First-principles data

## a free-standing (001) film of 6 cation layers cut from monoclinic (P21/c) Hf0.5Zr0.5O2, Hf and Zr in alternate planes, with 3 H2O taken up on each face per 27 Å² cell
HSE06 on r²SCAN+rVV10 geometries results
remark: not checked against measurements; some molecules are loosely bound and turn easily; sensitive to the arrangement of H
magnitude of the vacuum potential step across the slab: 1.18 eV
ionization energy shift with respect to the bare film (referenced to the bulk band edge, average of both faces): -1.12 eV

## a free-standing (100) film of 8 cation layers cut from polar orthorhombic (Pmn21) HfO2, indexed on a 3.4 × 5.1 × 3.8 Å cell, with 3 H2O taken up on each face per 39 Å² cell
LDA on r²SCAN+rVV10 geometries results
remark: not checked against measurements; sensitive to the arrangement of H
magnitude of the vacuum potential step across the slab: 0.00 eV